Computed values

BiSbSe2Te2 (C2/m, monoclinic), 2 + 2 superlattice by DFT-r2SCAN -> average electron effective mass 0.30 m₀